* 4H-SiC, Hf-on-C substitution (Hf<sub>C</sub>), 4H polytype, hexagonal C site, charge state +2, Hf relaxed off-center, resembling a vacancy-interstitial pair, free-carrier scattering neglected, defect concentration 1×10²⁰ cm⁻³: PBEsol (partly with r²SCAN force constants) + T-matrix and Boltzmann transport (remark: the same calculation in r2SCAN missed its lab check on dopants that give free carriers; the defect's scattering is probably a little low; from a small supercell, whose images affect the defect strongly) mode-averaged phonon-defect scattering rate at ν = 2 THz 6.2 ns⁻¹, mode-averaged phonon-defect scattering rate at ν = 3 THz 230 ns⁻¹, mode-averaged phonon-defect scattering rate at ν = 4 THz 430 ns⁻¹, mode-averaged phonon-defect scattering rate at ν = 6 THz 200 ns⁻¹, mode-averaged phonon-defect scattering rate at ν = 8 THz 230 ns⁻¹, mode-averaged phonon-defect scattering rate at ν = 12 THz 250 ns⁻¹